Computed values

ScAlO3 (scandium orthoaluminate) (space group R3m), (11-20) slab, t_film = 6.4 Å by DFT (PBEsol) -> E_vac − E_VBM 5.71 eV
CdCl2 (cadmium(II) chloride) (space group R-3m), ultrathin sheet, 3-layer-thick film by r2SCAN+D3(BJ) -> E_vac − E_VBM 8.34 eV
GeSi5 (100) (space group Imm2), slab thickness 7.8 Å, H-passivated by DFT-LDA -> E_vac − E_VBM 4.82 eV
InSb3Se3TeS2, sheet by HSEsol (remark: doubtful) -> E_vac − E_VBM 5.74 eV
NaMgAs (space group P4/nmm), (001) surface, 7.2 Å film by DFT (PBEsol) -> E_vac − E_VBM 3.05 eV
ordered Cd0.5Zn0.5S, (11-20)-oriented slab, film thickness ~8 Å, plane indexed on the ordered lattice, Se replacing the outermost S atoms by DFT (PBEsol) -> E_vac − E_VBM 6.03 eV
B2NP (11-20) (space group R3m), t_film = 5.8 Å by DFT-LDA -> E_vac − E_VBM 5.55 eV
In2Ga2AlSb5 (space group R3m), (11-20) surface, 9.0 Å film by DFT (PBEsol) -> E_vac − E_VBM 4.66 eV
marcasite-type osmium diphosphide (010) (space group Pnnm), t_film = 8.8 Å by LAK -> E_vac − E_VBM 5.50 eV
SnSSe (space group Pm), sheet, 2 layers by r2SCAN+D3(BJ) -> E_vac − E_VBM 6.37 eV
wurtzite InP (space group P63mc), (11-20) surface, 6.3 Å film by PBE+D4 -> E_vac − E_VBM 5.47 eV; vs experiment: InP (F-43m): ionisation energy 5.85 eV
ordered Sc0.5Ga0.5N (11-20) (space group P3m1), t_film = 5.0 Å by DFT-LDA -> E_vac − E_VBM 4.75 eV